Computed values

Within HISS, Mg14GaSn (space group P-6m2) is found to have a density of states within about 0.4 eV of the Fermi level of 0.355 states/eV per atom.